Relaxed structures from a DFT study of an O vacancy near the interface of SiO2 on the polar faces of 4H-SiC (model 3)

They can include metastable forms and reference structures, such as a clean host or a free molecule. Learned potentials proposed many of the starting structures, and made any amorphous part.

A periodic cell (C182H16O123Si238, charge +1, net moment 1 μB), relaxed in HSE06:
559
Lattice="10.6704 11.089 0 -11.524 11.089 0 -0.2774 0.1456 26.3739" pbc="T T T"
C 4.121 4.548 0.573
C 3.683 15.582 0.626
C 2.847 18.567 0.589
C 0.036 0.064 0.749
C 1.951 2.196 0.737
C -0.97 3.029 0.735
C 3.284 7.517 0.674
C -5.596 9.646 0.685
C 5.513 9.677 0.707
C -3.507 11.89 0.673
C 7.611 11.898 0.677
C -6.501 12.63 0.698
C 4.597 12.626 0.722
C -1.399 14.109 0.737
C -4.388 14.875 0.672
C 6.696 14.86 0.7
C 1.152 5.239 0.753
C -1.804 5.981 0.793
C -4.793 6.712 0.776
C 6.308 6.738 0.76
C 0.335 8.184 0.819
C -2.587 8.989 0.814
C 8.511 8.987 0.826
C -8.686 10.42 0.831
C -0.398 11.15 0.764
C 1.53 13.277 0.768
C 0.722 16.316 0.755
C -2.23 17.068 0.802
C -0.094 19.27 0.795
C 2.4 10.42 0.85
Si -7.818 13.851 1.224
Si -1.322 1.28 1.285
Si 0.722 3.508 1.345
Si -2.257 4.254 1.329
Si 2.851 5.751 1.292
Si -6.093 7.942 1.313
Si 5.042 7.979 1.346
Si -6.913 10.891 1.284
Si 4.178 10.907 1.308
Si -1.765 12.363 1.281
Si -4.792 13.13 1.312
Si 6.306 13.127 1.328
Si 3.282 13.847 1.266
Si 0.296 14.594 1.347
Si -2.671 15.344 1.332
Si -5.664 16.095 1.302
Si 5.409 16.077 1.323
Si 2.433 16.831 1.279
Si -0.115 6.467 1.385
Si -3.077 7.214 1.353
Si 2.003 8.693 1.444
Si -0.879 9.456 1.425
Si -3.929 10.19 1.369
Si 7.189 10.206 1.382
Si -0.531 17.554 1.378
Si -3.488 18.308 1.364
Si 1.605 19.751 1.371
Si -1.292 20.544 1.414
Si -9.898 11.641 1.62
Si 1.186 11.649 1.639
C -7.803 13.868 3.148
C 0.746 3.508 3.23
C -2.246 4.245 3.219
C 2.885 5.74 3.183
C -3.084 7.223 3.235
C -6.092 7.946 3.204
C 5.015 7.956 3.219
C -3.934 10.169 3.239
C 7.17 10.174 3.248
C -6.929 10.896 3.195
C 4.163 10.896 3.212
C -1.8 12.371 3.202
C 9.304 12.374 3.203
C -4.799 13.122 3.196
C 6.299 13.116 3.21
C 3.292 13.855 3.183
C 0.318 14.592 3.236
C -2.671 15.333 3.22
C -5.667 16.082 3.186
C 5.426 16.074 3.206
C 2.455 16.824 3.186
C -3.509 18.313 3.24
C -0.101 6.466 3.26
C 2.036 8.676 3.298
C -0.924 9.433 3.295
C -0.525 17.555 3.257
C 1.614 19.761 3.257
C -1.346 20.523 3.286
C -9.909 11.641 3.408
C 1.183 11.637 3.425
Si 2.456 4.007 3.83
Si -3.526 5.482 3.842
Si 4.587 6.225 3.839
Si -5.225 11.394 3.845
Si -3.087 13.605 3.84
Si 8.012 13.605 3.841
Si -6.088 14.354 3.814
Si 5.007 14.351 3.832
Si 2.028 15.097 3.839
Si -3.946 16.571 3.842
Si 4.152 17.31 3.84
Si 0.312 1.8 3.907
Si -0.537 4.741 3.865
Si 1.604 6.948 3.887
Si -1.378 7.703 3.887
Si -4.379 8.438 3.851
Si 6.732 8.445 3.864
Si -7.356 9.175 3.862
Si 3.744 9.182 3.883
Si -2.224 10.66 3.878
Si 8.884 10.662 3.879
Si 5.874 11.395 3.858
Si -8.179 12.146 3.878
Si 2.912 12.146 3.902
Si -0.122 12.89 3.914
Si -0.959 15.832 3.866
Si 1.184 18.04 3.875
Si -1.795 18.793 3.885
Si 0.344 20.981 3.944
Si 0.757 9.898 3.967
C 2.464 4.004 5.726
C -3.521 5.479 5.733
C 4.589 6.222 5.727
C -4.378 8.433 5.74
C 6.725 8.433 5.747
C -5.223 11.389 5.736
C 5.874 11.386 5.744
C -3.088 13.605 5.734
C 8.011 13.604 5.734
C 5.015 14.348 5.725
C -6.081 14.351 5.711
C 2.034 15.093 5.737
C -3.946 16.569 5.732
C 4.158 17.31 5.732
C 0.322 1.791 5.781
C -0.525 4.743 5.752
C 1.612 6.953 5.767
C -1.379 7.7 5.771
C -7.358 9.179 5.754
C 3.742 9.178 5.766
C 0.758 9.906 5.829
C -2.23 10.652 5.765
C 8.872 10.652 5.765
C -8.192 12.141 5.762
C 2.901 12.137 5.78
C -0.109 12.881 5.789
C -0.952 15.833 5.756
C 1.185 18.045 5.764
C -1.802 18.789 5.77
C 0.337 20.994 5.814
Si -4.8 13.115 6.347
Si -5.655 16.076 6.347
Si 0.759 3.516 6.38
Si -2.234 4.246 6.354
Si 2.89 5.723 6.374
Si -0.097 6.467 6.388
Si -3.092 7.205 6.366
Si -6.084 7.94 6.371
Si 5.018 7.94 6.375
Si 2.041 8.673 6.415
Si -0.958 9.419 6.417
Si -3.942 10.152 6.37
Si 7.16 10.154 6.374
Si -6.924 10.898 6.379
Si 4.173 10.899 6.39
Si -9.91 11.646 6.4
Si 1.182 11.648 6.413
Si -1.812 12.377 6.386
Si 9.289 12.377 6.382
Si 6.298 13.115 6.352
Si -7.78 13.866 6.364
Si 3.314 13.867 6.375
Si 0.331 14.607 6.39
Si -2.659 15.335 6.358
Si 5.438 16.076 6.351
Si 2.461 16.814 6.379
Si -0.52 17.558 6.39
Si -3.512 18.292 6.37
Si 1.616 19.762 6.41
Si -1.377 20.508 6.412
C -2.224 4.247 8.229
C -3.084 7.205 8.244
C -4.801 13.109 8.228
C 6.296 13.108 8.229
C -7.786 13.86 8.241
C -2.65 15.337 8.236
C -5.657 16.074 8.228
C 5.437 16.075 8.233
C -3.506 18.291 8.248
C 0.765 3.512 8.263
C 2.888 5.723 8.257
C -0.089 6.476 8.27
C -6.086 7.934 8.256
C 5.015 7.933 8.256
C 2.038 8.676 8.295
C -0.952 9.422 8.301
C -3.939 10.141 8.255
C 7.161 10.141 8.255
C -6.931 10.892 8.258
C 4.166 10.892 8.265
C -9.914 11.643 8.29
C 1.18 11.645 8.3
C -1.806 12.37 8.258
C 9.294 12.369 8.252
C 3.309 13.862 8.252
C 0.337 14.603 8.275
C 2.458 16.813 8.265
C -0.513 17.565 8.277
C 1.612 19.764 8.295
C -1.375 20.509 8.298
Si -3.939 3.753 8.829
Si -4.366 14.842 8.834
Si -0.103 0.058 8.925
Si 2.045 2.282 8.911
Si -0.947 3.004 8.865
Si 4.16 4.485 8.878
Si 1.183 5.237 8.898
Si -1.8 5.978 8.867
Si -4.788 6.713 8.863
Si 6.313 6.71 8.864
Si 3.311 7.438 8.914
Si 0.331 8.197 8.938
Si -2.653 8.915 8.918
Si -5.65 9.656 8.881
Si 5.449 9.657 8.882
Si -8.635 10.401 8.912
Si 2.461 10.404 8.914
Si -0.533 11.148 8.932
Si -3.514 11.871 8.86
Si 7.586 11.872 8.856
Si -6.517 12.624 8.867
Si 4.579 12.626 8.871
Si 1.617 13.373 8.922
Si -1.375 14.092 8.875
Si 3.728 15.578 8.888
Si 0.757 16.328 8.913
Si -2.22 17.067 8.878
Si 2.882 18.527 8.921
Si -0.093 19.285 8.944
Si -3.076 20.004 8.917
C -0.945 2.991 10.74
C -3.932 3.753 10.688
C -1.784 5.979 10.742
C -4.778 6.713 10.736
C -3.518 11.855 10.73
C 7.581 11.857 10.723
C -6.526 12.619 10.748
C -4.362 14.843 10.696
C -5.202 17.8 10.738
C -0.11 0.064 10.831
C 1.178 5.237 10.786
C 3.303 7.43 10.816
C 0.34 8.209 10.85
C -2.638 8.902 10.827
C -5.651 9.645 10.764
C 5.446 9.648 10.763
C -8.636 10.403 10.804
C 2.459 10.407 10.803
C -0.537 11.154 10.84
C 4.57 12.621 10.751
C -9.473 13.375 10.815
C 1.622 13.377 10.826
C -1.373 14.078 10.751
C -7.37 15.57 10.763
C 3.72 15.576 10.777
C 0.752 16.329 10.809
C -2.201 17.069 10.758
C 2.874 18.519 10.827
C -3.064 19.991 10.825
C -0.087 19.298 10.861
Si -2.214 4.245 11.295
Si -5.22 4.984 11.295
Si -4.8 13.107 11.277
Si 6.299 13.109 11.269
Si -2.641 15.334 11.302
Si -5.65 16.074 11.304
Si 0.743 3.515 11.394
Si 2.878 5.692 11.44
Si -0.094 6.472 11.423
Si -3.073 7.155 11.423
Si -6.072 7.914 11.384
Si 5.026 7.915 11.379
Si -3.94 10.135 11.381
Si 7.16 10.138 11.374
Si -6.92 10.887 11.386
Si 4.174 10.889 11.385
Si -9.912 11.646 11.426
Si 1.185 11.648 11.437
Si -1.855 12.38 11.425
Si 9.244 12.382 11.414
Si 0.314 14.603 11.408
Si -3.496 18.244 11.425
Si -9.043 8.695 11.487
Si 2.055 8.698 11.473
Si -0.942 9.436 11.507
Si -7.758 13.864 11.459
Si 3.338 13.866 11.467
Si 2.448 16.789 11.472
Si -0.51 17.566 11.459
Si -1.372 20.526 11.507
C -2.184 4.254 13.117
C -5.236 4.987 13.107
C -4.806 13.085 13.086
C 6.294 13.086 13.075
C -2.616 15.344 13.122
C -5.674 16.084 13.125
C 5.034 7.88 13.25
C 7.148 10.114 13.244
C 0.714 3.519 13.272
C -0.077 6.479 13.317
C -3.065 7.104 13.345
C -6.065 7.875 13.256
C -3.951 10.105 13.253
C -6.897 10.879 13.269
C 4.194 10.879 13.268
C -9.909 11.677 13.305
C 1.19 11.679 13.319
C 9.19 12.395 13.335
C 0.285 14.607 13.287
C -3.491 18.194 13.344
C 2.866 5.663 13.37
C -9.01 8.722 13.421
C 2.089 8.718 13.403
C -1.911 12.39 13.351
C -7.723 13.867 13.438
C 3.376 13.87 13.445
C 2.44 16.764 13.43
C -0.486 17.577 13.377
C -0.931 9.46 13.468
C -1.367 20.553 13.466
Si 0.248 1.795 13.816
Si -2.81 2.656 13.837
Si -4.351 8.345 13.828
Si 6.75 8.355 13.813
Si -5.19 11.419 13.768
Si 5.902 11.423 13.752
Si -0.182 12.883 13.836
Si -3.24 13.746 13.848
Si -0.576 4.762 13.867
Si -3.555 5.264 13.86
Si 4.612 6.146 13.851
Si 1.634 6.969 13.918
Si -8.156 12.108 13.905
Si 2.945 12.112 13.92
Si -5.874 14.391 13.878
Si 5.23 14.39 13.873
Si -1.009 15.849 13.879
Si -3.986 16.357 13.866
Si 4.21 17.221 13.856
Si 2.393 3.913 14.014
Si -1.374 7.678 13.982
Si -7.234 9.156 13.955
Si 3.864 9.154 13.952
Si -2.312 10.656 13.988
Si 8.783 10.671 13.982
Si 1.966 15.001 14.032
Si 1.226 18.087 14.029
Si -1.808 18.775 14.001
Si -10.287 9.994 14.052
Si 0.823 9.992 14.06
C -3.926 3.73 15.083
C -4.361 14.823 15.091
O 0.114 1.857 15.427
O 6.741 8.27 15.435
O -5.051 11.638 15.384
O 6.022 11.654 15.364
O -0.325 12.947 15.448
O -0.847 4.851 15.506
O 4.721 5.979 15.482
O 1.682 7.051 15.533
H -1.374 7.631 15.465
O -4.381 8.228 15.451
O -8.093 11.914 15.527
O 3.027 11.928 15.545
O -1.319 15.91 15.508
O 4.429 16.994 15.466
H -1.831 18.745 15.482
O -6.857 9.123 15.585
O 4.248 9.12 15.588
O -2.627 10.653 15.622
O 8.465 10.717 15.616
O 2.063 3.639 15.653
O -10.085 10.244 15.696
O 1.059 10.248 15.703
O 1.63 14.718 15.662
O 1.341 18.289 15.666
H -3.922 3.722 16.167
H -4.357 14.815 16.176
Si -3.972 11.07 16.444
Si 7.114 11.128 16.428
Si 1.032 2.639 16.49
Si -5.536 8.711 16.475
Si 5.596 8.754 16.465
Si 0.599 13.729 16.508
Si -9.125 11.248 16.577
Si 2.008 11.255 16.604
Si -0.55 4.856 17.096
Si 4.637 6.143 17.079
Si 1.734 6.86 17.11
Si -1.011 15.959 17.09
Si 4.277 17.101 17.061
Si 1.428 17.841 17.218
O -4.788 9.917 17.261
O 6.324 9.966 17.251
O -9.799 12.536 17.314
O 1.295 12.534 17.328
O 0.007 3.391 17.485
O 0.644 5.803 17.544
O -5.87 7.493 17.485
O 5.342 7.542 17.494
O -3.581 12.23 17.479
O 7.438 12.314 17.456
O -0.41 14.513 17.499
O 0.148 16.964 17.485
O 2.74 16.959 17.474
O 3.131 6.261 17.604
O -8.402 10.512 17.807
O 5.041 15.898 17.807
O -6.217 15.952 17.777
O 1.365 8.219 17.864
O 2.738 10.552 17.86
O -1.743 5.428 18.035
O -2.203 16.554 18.02
O 1.389 18.92 18.422
Si 0.211 8.811 18.84
Si -3.957 12.764 18.931
O -4.59 14.247 18.856
Si 7.128 12.717 18.965
O 6.566 14.226 19.066
Si -5.887 15.163 19.136
Si 5.246 15.149 19.222
Si -8.549 10.503 19.416
Si -1.902 17.328 19.437
O -1.028 18.708 19.437
Si -1.499 6.193 19.465
O -0.603 7.552 19.493
Si 2.552 10.45 19.469
O -7.121 14.23 19.608
O 3.997 14.206 19.648
O 6.06 11.715 19.685
O -5.012 11.782 19.684
Si 0.473 19.275 19.722
O -9.964 9.797 19.838
O 1.109 9.765 19.845
O 8.527 12.605 19.773
O -2.591 12.803 19.802
O -7.287 9.61 19.919
O -2.97 6.604 19.965
O 3.733 9.447 19.986
O -3.357 17.722 20.012
O -8.517 11.999 20.059
O 2.648 11.926 20.15
O -5.184 5.196 20.346
O -5.563 16.244 20.293
O -1.106 16.235 20.347
O -0.748 5.124 20.443
O -5.231 7.86 20.486
O 5.85 7.78 20.567
Si -7.724 13.234 20.734
Si -4.365 6.526 20.761
Si 3.403 13.214 20.796
Si -4.757 17.552 20.777
Si -6.331 8.921 21.024
Si 4.745 8.839 21.077
O 0.935 18.682 21.17
Si 5.82 11.628 21.295
Si -5.276 11.689 21.289
Si 8.604 12.657 21.376
Si -2.535 12.853 21.408
O 5.512 10.101 21.748
O -5.525 10.153 21.728
O -6.551 12.61 21.656
O 4.608 12.606 21.697
O -8.64 14.139 21.722
O -1.705 3.057 21.826
O 2.48 14.088 21.786
Si -1.169 15.604 21.827
Si -0.819 4.387 21.872
O -2.179 14.346 21.877
O -7.281 8.1 22.031
O 9.685 11.633 21.987
O -1.448 11.833 22.024
O 7.166 12.197 21.983
O -3.978 12.364 21.986
O 2.36 16.75 22.095
O 2.589 5.706 22.195
O 3.853 8.007 22.166
O -3.999 6.384 22.333
Si 2.049 18.332 22.292
O 0.255 15.202 22.442
O -4.433 17.317 22.355
O 0.625 4.033 22.509
Si 2.212 4.164 22.644
Si 1.857 15.31 22.634
O -1.828 16.739 22.76
O -1.546 5.376 22.893
Si 2.997 6.998 23.021
O 8.804 9.533 23.286
O -2.399 9.733 23.286
Si -2.898 6.016 23.44
Si 9.511 10.985 23.448
Si -3.258 17.008 23.415
Si -1.643 11.152 23.468
O 1.616 18.647 23.86
O 1.944 7.765 24.031
O -11.217 11.03 24.121
O -0.174 11.086 24.14
O 2.76 4.129 24.193
O -2.361 7.332 24.19
O 2.252 15.259 24.221
Si -3.014 8.763 24.422
O -3.603 15.817 24.433
O -3.038 18.283 24.357
Si -3.491 19.799 24.442
O 3.835 6.501 24.507
O 6.417 8.722 24.511
O 8.58 11.827 24.451
O -2.552 12.038 24.468
O -3.522 5.098 24.586
O -4.61 8.578 24.573
O -6.159 15.523 24.59
O -7.107 9.056 24.689
O -5.123 11.045 24.664
O 5.91 11.216 24.712
O -4.644 13.476 24.705
O 6.889 13.612 24.671
O 4.798 15.077 24.661
O 3.945 9.204 24.758
O 3.667 17.438 24.773
Si 3.909 4.846 25.094
Si -7.907 7.683 25.052
Si 3.471 15.86 25.128
Si -5.697 9.631 25.211
Si 5.392 9.771 25.236
Si -3.995 12.093 25.198
Si 7.186 12.13 25.197
Si -4.747 14.985 25.194
Si 6.306 14.987 25.229
Si 3.046 7.965 25.255
Si -10.703 11.49 25.57
Si 0.383 11.479 25.59
O 1.355 1.979 25.714
O 0.971 13.028 25.746
O -2.521 9.417 25.808
O 8.544 9.374 25.81
O 1.713 10.499 25.816
O -9.348 10.571 25.798
H -1.215 3.194 26.012
H 0.812 5.379 26.03
H 6.06 6.906 26.038
H -6.762 12.742 25.974
H 4.318 12.759 25.998
H -1.641 14.281 26.013
H 0.394 16.455 26.031
H -2.047 6.147 26.078
H -5.05 6.849 26.057
H 0.061 8.35 26.097
H -2.475 17.232 26.088
H -0.375 19.424 26.073
